Within DFT-r2SCAN, an O atom (bonded to 3 In; to 4 In without the defect; 2.84 Å from the defect) at an O vacancy holding one H (charge +1; as H on metal; the missing O was bonded to 1 In and 3 Zn; nearest metals Zn at 2.0 Å, Zn at 2.1 Å, Zn at 2.4 Å, In at 2.5 Å and In at 3.0 Å) in amorphous In-Ga-Zn-O (In:Ga:Zn = 3:1:1) (remark: not checked against measurements; a learned potential made the glass; without the cell's charged background, about 0.2 eV higher per unit of positive charge; with the core hole its sign may differ) is found to have an initial-state contribution to the O 1s binding energy shift from the average over O atoms in the defect-free film of -0.06 eV and an initial-state ΔBE(O 1s) vs. the same atom without the defect of -0.24 eV.
Within LAK on r2SCAN geometries, an O atom (bonded to 4 Zn; 3.24 Å from the defect) at an O vacancy holding one H (charge +1; as H on metal; the missing O was bonded to 2 In and 1 Zn; nearest metals Zn at 1.8 Å, In at 2.1 Å, Zn at 2.7 Å, In at 2.7 Å and Zn at 2.9 Å) in amorphous oxide of In and Zn in the atomic ratio 1:3 (remark: such values missed their lab check; a learned potential made the glass; includes a lasting rearrangement of the glass) is found to have a ¹⁷O C_Q of -2.49 MHz.
Within transition-state theory on PBE0-D3(BJ), the gas-phase reaction SnH3(NEt2) → SnH4 + EtN=CHMe (remark: not checked against measurements) is found to have a log10(k∞/s⁻¹) at 200 °C of -13.6, a log10(k∞/s⁻¹) at 300 °C of -8.9 and a log10(k∞/s⁻¹) at 400 °C of -5.6.
an isolated pair of neutral C and Si atoms (lowest electronic state found, relative to the separate atoms) was studied in scalar-relativistic CCSD(T) (remark: not checked against measurements), where its potential energy of interaction with the atoms 0.7 Å apart equals 86.19 eV, its potential energy of interaction with the atoms 0.8 Å apart equals 55.23 eV, its potential energy of interaction with the atoms 0.9 Å apart equals 35.07 eV, its potential energy of interaction with the atoms 1 Å apart equals 20.91 eV, its potential energy of interaction with the atoms 1.1 Å apart equals 11.05 eV and its potential energy of interaction with the atoms 1.4 Å apart equals -1.591 eV.
The reaction Si-N + HF → Si-F + H-N of one molecule with one Si-N bond in a-Si2N2O (one representative 1.75 Å bond, attacked Si coordinated by 1 O and 3 N, leaving N by 3 Si at 87° and 134° to that bond) was studied in PBE0-D3(BJ) on r2SCAN+rVV10 geometries (remark: barely checked against measurements; a learned potential made the glass; other bonds change too; probably about 0.2 eV too low, to judge by coupled cluster on molecules; the highest of 3 saddles), where its energy of the transition state with respect to the separated reactants (free molecule and glass) equals 1.57 eV and its ETS − E(lowest state of the molecule beside the bond) equals 2.04 eV.
Within r2SCAN with semicore states, an O atom (bonded to 2 In, 1 Ga and 1 Zn at 1.84 to 2.31 Å) in amorphous InGaZnO4 (defect-free, quenched sample 1) (remark: such values missed their lab check; a learned potential made the glass) is found to have a ¹⁷O C_Q of 4.52 MHz.
Within r2SCAN+rVV10//rev-vdW-DF2, the reaction AlH(CH3)2* → Al(CH3)2* + H* on Al-terminated θ-CuAl2(001) precovered with 2.2 acac per nm² (1.83 nm² cell, acac: acetylacetonate) (remark: the same calculation in rev-vdW-DF2 missed its lab check on clean surfaces' barriers; the surface itself rearranges; the layer has a lower arrangement that the search missed; counts from the reactant's rearranged layer) is found to have a reverse Ea relative to isolated adsorbed products of 0.46 eV.
Within PBEsol on rescaled r2SCAN geometries, a free-standing 0.56 nm thick (10-10) film of Pd2Si [P-62m] (slab of 7 atomic planes cleaved to leave Pd 0.34 Å above the underlying Si plane on each face, conduction along [1-210] at 300 K) (remark: not checked against measurements) is found to have a ballistic electrical conductance per unit transverse length of 2.56 G₀/nm, a ballistic conductance normalised to cross-sectional area of 0.356 ×10¹⁵ S/m², a ratio of ballistic conductance per cross-sectional area to that of the bulk of 1.01 and a σ/σ_bulk in the constant relaxation time approximation with τ = τ_bulk of 0.671.